CsUO3Br (space group P2_1/m, monoclinic); r²SCAN+rVV10; electron mass (along b) 7.2 m_e
FePtPaO6 (space group P-31c, trigonal); r²SCAN+U; electron mass (in the ab plane) 2.5 m_e; electron mass (along c) 12 m_e
Ba4As2ICl (space group P2/m); r²SCAN+rVV10; electron mass (at 13° from [101]) 0.45 m_e; electron mass (along b) 0.46 m_e; electron mass (at 14° from [10−1]) 0.51 m_e
LuZnPO (space group R-3m, rhombohedral); r²SCAN; electron mass (in the ab plane) 0.47 m_e; electron mass (along c) 0.25 m_e
GaVO4 (space group I-4, tetragonal); r²SCAN; electron mass (in the ab plane) 2.5 m_e; electron mass (along c) 1.9 m_e
RbYPuCl6 (space group P-31c, trigonal); r²SCAN+rVV10; electron mass (in the ab plane) 6.6 m_e; electron mass (along c) 23 m_e
Cs6AlSb3 (space group P21/m); r²SCAN+rVV10; electron mass (at 15° from the normal to the bc plane) 0.39 m_e; electron mass (at 15° from c) 0.51 m_e; electron mass (along b) 1.1 m_e
Cs2GeI2Br2 (space group I4/mmm, tetragonal); r²SCAN+rVV10; electron mass (in the ab plane) 0.19 m_e; electron mass (along c) 6.2 m_e
Li3Al(BO3)2 (space group P-1, triclinic); r²SCAN; electron mass (at 11° from [111]) 0.49 m_e; electron mass (at 24° from [10−1]) 0.66 m_e; electron mass (at 14° from [1−11]) 0.77 m_e
Rb3Bi2NpS6 (space group C2/m); r²SCAN+rVV10; electron mass (at 2° from a) 0.55 m_e; electron mass (along b) 0.60 m_e; electron mass (at 2° from the normal to the ab plane) 9.7 m_e
LaMoO4 (space group Cmcm, orthorhombic); r²SCAN+U; electron mass (along a) 0.92 m_e; electron mass (along b) 9.2 m_e; electron mass (along c) 22 m_e
TlZrS2F (space group P2_1/m, monoclinic); r²SCAN; electron mass (along b) 0.40 m_e; electron mass (at 3° from c) 1.7 m_e; electron mass (at 3° from the normal to the bc plane) 23 m_e
FrTiI3 (space group C2/m, monoclinic); r²SCAN+U+rVV10; electron mass (at 4° from [10−1]) 13 m_e; electron mass (at 21° from the normal to the ab plane) 16 m_e; electron mass (along b) 27 m_e
Ca4H6O (space group P42/nmc); r²SCAN; electron mass (in the ab plane) 1.8 m_e; electron mass (along c) 1.2 m_e
ZrSnS3 (space group Pnma, orthorhombic); r²SCAN+rVV10; electron mass (along b) 0.31 m_e; electron mass (along c) 5.1 m_e; electron mass (along a) 11 m_e
AlMoSbO6 (space group P-31c, trigonal); r²SCAN; electron mass (in the ab plane) 14 m_e; electron mass (along c) 6.2 m_e
Sn2MoF8 (space group P-1, triclinic); r²SCAN+U+rVV10; electron mass (at 12° from [110]) 4.1 m_e; electron mass (at 12° from the normal to the ab plane) 8.1 m_e; electron mass (along [1−10]) 35 m_e
Sb2P5O16 (space group Pc); r²SCAN; electron mass (at 11° from the normal to the bc plane) 4.5 m_e; electron mass (along b) 14 m_e; electron mass (at 11° from c) 18 m_e
Ba4Mn2O7 (space group Cmce, orthorhombic); r²SCAN+U; electron mass (along b) 2.5 m_e; electron mass (along a) 3.2 m_e; electron mass (along c) 9.7 m_e
CaAgSeBr (space group R-3m); r²SCAN+rVV10; electron mass (in the ab plane) 0.36 m_e; electron mass (along c) 0.50 m_e
K3YSc2Se6 (space group C2/m, monoclinic); r²SCAN+rVV10; electron mass (along b) 0.59 m_e; electron mass (at 3° from a) 0.61 m_e; electron mass (at 3° from the normal to the ab plane) 1.0 m_e
Fr2AgNiF6 (space group I4/mmm, tetragonal); r²SCAN+U; electron mass (in the ab plane) 0.86 m_e
V3SeBr7 (space group Cm, monoclinic); r²SCAN+U+rVV10; electron mass (at 17° from a) 7.8 m_e; electron mass (at 17° from the normal to the ab plane) 13 m_e; electron mass (along b) 17 m_e
GeAtBr (space group P3m1, trigonal); r²SCAN+rVV10; electron mass (in the ab plane) 0.20 m_e; electron mass (along c) 0.84 m_e
K4Ge2O[B4O8(OH)]2 (space group C2/c, monoclinic); r²SCAN; electron mass (at 7° from a) 0.77 m_e; electron mass (at 7° from the normal to the ab plane) 0.80 m_e; electron mass (along b) 0.81 m_e
CaB2S4 (space group Cc, monoclinic); r²SCAN; electron mass (at 9° from [10−1]) 0.73 m_e; electron mass (at 13° from [101]) 1.6 m_e; electron mass (along b) 2.2 m_e
LaCuNb2O7Cl (space group P4/mmm, tetragonal); r²SCAN; electron mass (in the ab plane) 3.1 m_e; electron mass (along c) 3.2 m_e
RbAuCl4 (space group C2/c, monoclinic); r²SCAN+rVV10; electron mass (at 3° from a) 2.6 m_e; electron mass (along b) 10 m_e; electron mass (at 3° from the normal to the ab plane) 34 m_e
Sc4Zr3O12 (space group P-1, triclinic); r²SCAN; electron mass (at 16° from [01−1]) 3.6 m_e; electron mass (at 25° from [1−1−1]) 5.8 m_e; electron mass (at 12° from the normal to the bc plane) 9.7 m_e
ordered ZnTe0.2Se0.8 (space group R3m, rhombohedral); r²SCAN; electron mass (in the ab plane) 0.13 m_e; electron mass (along c) 0.13 m_e
KAl2VO6 (space group C2/c, monoclinic); r²SCAN; electron mass (at 20° from the normal to the bc plane) 6.9 m_e; electron mass (along b) 22 m_e; electron mass (at 20° from c) 25 m_e
FeIF3 (space group P2_1/c, monoclinic); r²SCAN+U; electron mass (at 3° from a) 11 m_e